DFT results

r2SCAN gives the (0001) surface of F1 O12 P3 Pb5 (P63/m, hexagonal) a r2SCAN energy change on adsorption of H2 without dissociation of -0.05 eV.
r2SCAN+rVV10 predicts that double perovskite Ba2LuSbO6 has a formation enthalpy of -3.03 eV per atom.
r2SCAN predicts that a neutral Pb vacancy in tetragonal PbTiO3 (P4mm) has a total magnetic moment change ΔM upon vacancy formation of 0.00 μB.
r2SCAN+rVV10 predicts that the (10-1) surface of As2 Ca1 P1 (P-1, triclinic) has a vacuum work function of 4.71 eV.
the study of a defect (r2SCAN+rVV10, against HSE06's band edges) predicts that the carbon interstitial (C_i) in As2 Ge2 Se5 (P-3m1, trigonal) has a defect formation enthalpy at mid-gap E_F under the growth conditions most favourable to the defect of 2.07 eV and an interstitial E_f at E_F = E_g/2 (elemental chemical potential) of 2.07 eV.
r2SCAN predicts that the (31-1) surface of Ag6 Li3 Mg1 (P21/m, monoclinic) has a vacuum work function of 3.79 eV.
r2SCAN predicts that the (112) surface of D022 TaNi3 (I4/mmm) (no spin) has a surface energy per unit area of 2.57 J/m^2.
r2SCAN+rVV10 predicts that Si2BP (I-42d) has a ρ_calc of 2.69 g/cm3, an energy relative to competing phases of 36 meV/atom and an E_coh per atom of 5.08 eV per atom.